{"formula": "clean TiN(100)", "case": "surface Ti atom (bonded to 5 N, and to C of the adsorbate; level with the adsorbate-free surface's top heavy atom) beside intact adsorbed MeCHO, areal coverage of 0.86 per square nanometer", "xc": "r2SCAN+rVV10", "shortest bond length Ti-N [Å]": 2.12, "longest bond length Ti-N [Å]": 2.18, "bond length Ti-C (to the adsorbate) [Å]": 2.24}
{"formula": "amorphous InGaZnO4 with 6.9 OH per nm²", "case": "Ti atom (in C6H18N3Ti; bonded to 3 N, and to 2 O of the surface) of the adsorbed product of the step O-H* + Ti(NMe2)4 → O-Ti(NMe2)3* + HNMe2, coverage 0.86 per nm²", "xc": "r2SCAN+rVV10", "remark": "one small patch, and a learned potential made the glass; the surface is metastable, as it has a lower form; the product may have lower forms", "shortest bond length Ti-N [Å]": 1.90, "longest bond length Ti-N [Å]": 2.23, "shortest bond length Ti-O (to the surface) [Å]": 1.90, "longest bond length Ti-O (to the surface) [Å]": 1.98, "height above the adsorbate-free surface's top heavy atom [Å]": 0.9}
{"formula": "α-cristobalite SiO2(101) with 4.9 single silanols per nm²", "case": "Ti atom (in C12H33N4Ti; bonded to 4 N, and to O of the surface) of reacted Ti(NEtMe)4 (turned into C12H33N4Ti (with H from the slab, on O)), coverage 0.61 per nm²", "xc": "r2SCAN+rVV10", "remark": "other products may be lower", "shortest bond length Ti-N [Å]": 1.90, "longest bond length Ti-N [Å]": 2.28, "bond length Ti-O (to the surface) [Å]": 1.99, "height above the adsorbate-free surface's top heavy atom [Å]": 1.9}
{"formula": "adsorbate-free Ru (0001) facet", "case": "Ti atom (in C4H12N2Ti; bonded to 2 N, and to 4 Ru of the surface) of the adsorbed product of the step Ti(NMe2)3* → Ti(NMe2)2* + NMe2* (earlier: Ti(NMe2)4 dissociates at its bond to NMe2), areal coverage of 0.99 per square nanometer", "xc": "r2SCAN+rVV10", "remark": "the product may have lower forms", "shortest bond length Ti-N [Å]": 1.94, "longest bond length Ti-N [Å]": 2.04, "shortest bond length Ti-Ru (to the surface) [Å]": 2.40, "longest bond length Ti-Ru (to the surface) [Å]": 3.33, "height above the adsorbate-free surface's top heavy atom [Å]": 2.0}